At the LDA level, ScAlN2 (P-4m2) (on the lattice of GaAlN2) shows a mean electron mass of 0.56 electron masses. At the PBE level, rubidium hexafluorosilicate (Rb2SiF6) (Fm-3m) (constrained to the K2SiF6 lattice) shows a mean electron mass of 0.53 electron masses. According to LDA, CdZnS2 (P-4m2) (at 0.5 GPa) has a mean electron mass of 0.13 electron masses. According to r²SCAN, ordered Sc0.5In0.5N (P4/mmm) has a mean electron mass of 0.13 electron masses. According to PBE, MgO (Fm-3m) has a mean electron mass of 0.35 electron masses. According to PBEsol, ordered AlP0.5As0.5 (P-4m2) has a mean electron mass of 0.29 electron masses. According to PBE, AlBN2 (P-4m2) ((110) biaxial strain, ε = +1%) has a mean electron mass of 0.42 electron masses. According to mBJ, β-strontium cyanamide ((0001) biaxial strain, ε = +1.6%) (remark: doubtful) has a mean electron mass of 0.75 electron masses. At the PBEsol level, B1 calcium selenide (2 GPa) shows a mean electron mass of 0.36 electron masses. According to PBE, germanium disulfide (GeS2) (I-42d) (constrained to the GeSe2 lattice) has a mean electron mass of 0.74 electron masses. At the PBEsol level, CaMgGe2O6 (R-3) shows a mean electron mass of 0.40 electron masses. At the LDA level, germanium carbide (GeC) (R-3m) (+3% uniaxial strain parallel to [1-100]) (remark: doubtful) shows a mean electron mass of 0.34 electron masses. According to GLLB-SC, zinc-blende BP (F-43m) has a mean electron mass of 0.31 electron masses. Experimentally, BP (F-43m) has an electron mass of 0.67 m_e (zincblende, 300 K). According to PBE, lithium oxide (Li2O) (Fm-3m) has a mean electron mass of 0.66 electron masses. At the PBE+D3 level, ordered Ga0.5Al0.5Sb (P-4m2) ((001) biaxial strain, ε = +1.2%) shows a mean electron mass of 0.03 electron masses. According to GLLB-SC, ScAgSe2 (P-3m1) ((0001) biaxial strain, ε = -0.75%) has a mean electron mass of 0.60 electron masses. According to LDA, β-sodium azide (10 GPa) has a mean electron mass of 1.31 electron masses. According to PBEsol, beta-HGaO2 has a mean electron mass of 0.29 electron masses. At the PBEsol level, ordered Ga0.5Al0.5P (P3m1) shows a mean electron mass of 0.28 electron masses. At the PBE+D3 level, ordered Ga0.25Al0.75N (I-42m) (remark: doubtful) shows a mean electron mass of 0.39 electron masses. According to PBEsol+D3(BJ), rock-salt magnesium sulfide (Fm-3m) has a mean electron mass of 0.32 electron masses. At the PBE level, antifluorite sodium telluride shows a mean electron mass of 0.22 electron masses. According to PBE, ordered Sc0.5Ga0.25Al0.25N (R3m) has a mean electron mass of 0.39 electron masses. According to PW91, CdMgSSe (R3m) has a mean electron mass of 0.16 electron masses.